compound & symmetry & system & theory & result & lab value \\
\hline
tetragonal ZnIrTaO6 & P4_2nm & 600 K & DFT-r2SCAN & lattice thermal conductivity (a) 2.9 W/(m K); lattice thermal conductivity (b) 2.9 W/(m K); lattice thermal conductivity (c) 2.8 W/(m K) & - \\
cubic Sr6GeO8 & Fm-3m & 300 K & DFT-r2SCAN & lattice thermal conductivity 4.1 W/(m K); isotopically pure lattice thermal conductivity 4.1 W/(m K); lattice thermal conductivity in 100 nm grains 2.7 W/(m K); lattice thermal diffusivity 1.9 mm²/s; isochoric heat capacity 2.14 MJ/(m³ K); heat capacity weighted anharmonic linewidth percent of frequency 4.8 & - \\
triclinic TeO2 & P-1 & 300 K & r²SCAN+rVV10 & lattice thermal conductivity 2.5 W/(m K); isotopically pure lattice thermal conductivity 2.5 W/(m K); lattice thermal conductivity in 100 nm grains 2.0 W/(m K); lattice thermal diffusivity 1.2 mm²/s; isochoric heat capacity 2.18 MJ/(m³ K); heat capacity weighted anharmonic linewidth percent of frequency 3.4 & TeO2 (paratellurite, P41212): thermal conductivity 3 W/(m K) (single crystal) \\
Ba2ZrTiO6 & Fm-3m & at 300 K & DFT-r2SCAN & lattice thermal conductivity 6.0 W/(m K); isotopically pure lattice thermal conductivity 6.0 W/(m K); lattice thermal conductivity in 100 nm grains 4.9 W/(m K); lattice thermal diffusivity 2.4 mm²/s; isochoric heat capacity 2.49 MJ/(m³ K); heat capacity weighted anharmonic linewidth percent of frequency 3.2 & - \\
trigonal CoSbAsO6 & P-31c & 300 K & r²SCAN+U & lattice thermal conductivity (a) 13 W/(m K); lattice thermal conductivity (b) 13 W/(m K); lattice thermal conductivity (c) 8.1 W/(m K) & - \\
rhombohedral Sr3CaMnO6 & R-3c & 600 K & r²SCAN+U & lattice thermal conductivity 3.4 W/(m K); isotopically pure lattice thermal conductivity 3.4 W/(m K); lattice thermal conductivity in 100 nm grains 2.8 W/(m K); lattice thermal diffusivity 1.2 mm²/s; isochoric heat capacity 2.84 MJ/(m³ K); heat capacity weighted anharmonic linewidth percent of frequency 3.3 & - \\
triclinic Mg7NiSi4O16 & P-1 & 300 K & r²SCAN+U & lattice thermal conductivity 9.7 W/(m K); isotopically pure lattice thermal conductivity 9.8 W/(m K); lattice thermal conductivity in 100 nm grains 6.6 W/(m K); lattice thermal diffusivity 3.6 mm²/s; isochoric heat capacity 2.71 MJ/(m³ K); heat capacity weighted anharmonic linewidth percent of frequency 1.2 & - \\
rhombohedral InRhF6 & R-3 & 600 K & DFT-r2SCAN & lattice thermal conductivity 3.9 W/(m K); isotopically pure lattice thermal conductivity 3.9 W/(m K); lattice thermal conductivity in 100 nm grains 3.3 W/(m K); lattice thermal diffusivity 1.3 mm²/s; isochoric heat capacity 3.00 MJ/(m³ K); heat capacity weighted anharmonic linewidth percent of frequency 6.2 & - \\